{"formula": "Na8PbSi6O18", "sg": "R-3m", "xc": "DFT-r2SCAN", "⟨q_Bader⟩(Na) [e]": 0.89, "⟨q_Bader⟩(Pb) [e]": 2.31, "⟨q_Bader⟩(Si) [e]": 3.32, "⟨q_Bader⟩(O) [e]": -1.63}
{"formula": "ScGe3", "sg": "Cmcm", "xc": "DFT-r2SCAN", "⟨q_Bader⟩(Sc) [e]": 1.51, "⟨q_Bader⟩(Ge) [e]": -0.50}
{"formula": "Al(OH)2Br·2H2O", "sg": "C2/c", "xc": "r2SCAN+rVV10", "⟨q_Bader⟩(Al) [e]": 2.61, "⟨q_Bader⟩(O) [e]": -1.39, "⟨q_Bader⟩(H) [e]": 0.61, "⟨q_Bader⟩(Br) [e]": -0.71}
{"formula": "ZrTiC2", "sg": "R-3m", "xc": "DFT-r2SCAN", "⟨q_Bader⟩(Zr) [e]": 1.97, "⟨q_Bader⟩(Ti) [e]": 1.80, "⟨q_Bader⟩(C) [e]": -1.89}
{"formula": "rhombohedral AlY9Ge3S21", "sg": "R3", "xc": "DFT-r2SCAN", "⟨q_Bader⟩(Y) [e]": 2.06, "⟨q_Bader⟩(Al) [e]": 2.36, "⟨q_Bader⟩(Ge) [e]": 1.44, "⟨q_Bader⟩(S) [e]": -1.20}
{"formula": "rhombohedral Y2Ba9Si6O24", "sg": "R-3", "xc": "DFT-r2SCAN", "⟨q_Bader⟩(Ba) [e]": 1.61, "⟨q_Bader⟩(Y) [e]": 2.26, "⟨q_Bader⟩(Si) [e]": 3.29, "⟨q_Bader⟩(O) [e]": -1.62}
{"formula": "orthorhombic CoNi14Al intermetallic", "sg": "Amm2", "xc": "DFT-r2SCAN", "⟨q_Bader⟩(Co) [e]": -0.18, "⟨q_Bader⟩(Ni) [e]": -0.14, "⟨q_Bader⟩(Al) [e]": 2.09}
{"formula": "orthorhombic Ti3Pt4In intermetallic", "sg": "Pmma", "xc": "DFT-r2SCAN", "⟨q_Bader⟩(Ti) [e]": 1.46, "⟨q_Bader⟩(Pt) [e]": -1.26, "⟨q_Bader⟩(In) [e]": 0.67}
{"formula": "orthorhombic manganese gallium germanide Mn5Ga3Ge2", "sg": "Cmcm", "xc": "DFT-r2SCAN", "⟨q_Bader⟩(Mn) [e]": 0.35, "⟨q_Bader⟩(Ga) [e]": -0.16, "⟨q_Bader⟩(Ge) [e]": -0.63}
{"formula": "triclinic lutetium yttrium oxide Lu11Y5O24", "sg": "P1", "xc": "DFT-r2SCAN", "⟨q_Bader⟩(Lu) [e]": 2.18, "⟨q_Bader⟩(Y) [e]": 2.21, "⟨q_Bader⟩(O) [e]": -1.46}
{"formula": "monoclinic bismuth iridium iodide BiIrI6", "sg": "C2", "xc": "r2SCAN+rVV10", "⟨q_Bader⟩(Bi) [e]": 1.15, "⟨q_Bader⟩(Ir) [e]": 0.22, "⟨q_Bader⟩(I) [e]": -0.23}
{"formula": "Na3Cr(PO4)2", "sg": "C2/m", "xc": "r2SCAN+U", "⟨q_Bader⟩(Na) [e]": 0.89, "⟨q_Bader⟩(Cr) [e]": 1.98, "⟨q_Bader⟩(P) [e]": 3.86, "⟨q_Bader⟩(O) [e]": -1.55}